DFT results

At the DFT-PBEsol level, ZrNiSi4 [No. 166] shows a formation enthalpy of -0.5 eV per atom. At the DFT (LDA) level, In3Al3P5As [No. 156] (remark: doubtful: it includes the strain energy of another functional's geometry) shows a formation enthalpy of -0.4 eV per atom. At the DFT-HSE06 level, BaSr3AsSe2I [No. 6] shows a formation enthalpy of -1.9 eV per atom. According to DFT-r2SCAN, TiWP [No. 59] (remark: doubtful: it includes the strain energy of another functional's geometry) has a formation enthalpy of -0.6 eV per atom. According to r²SCAN+rVV10, TaZr2Se6 [No. 164] has a formation enthalpy of -1.3 eV per atom. At the DFT (LDA) level, YAl2Ge2 [No. 164] (remark: doubtful: it includes the strain energy of another functional's geometry) shows a formation enthalpy of -0.5 eV per atom. According to DFT-PBEsol, HfZrCSe [No. 187] has a formation enthalpy of -1.3 eV per atom. At the PET-MAD-S 1.6 (machine-learned potential) level, HfZr5N6 [P-6m2] shows a formation enthalpy of -2.0 eV per atom. According to MS-B86bl, Sc4As3Te [No. 65] has a formation enthalpy of -1.4 eV per atom. At the SevenNet-0 (machine-learned potential) level, MgGaAlS2Te2 [P1] shows a formation enthalpy of -0.8 eV per atom. According to DFT (LDA), TiMo3S6Te2 [No. 156] (remark: doubtful: it includes the strain energy of another functional's geometry) has a formation enthalpy of -0.9 eV per atom. According to RPA@r²SCAN, Sc2TiGaC [No. 123] has a formation enthalpy of -0.7 eV per atom.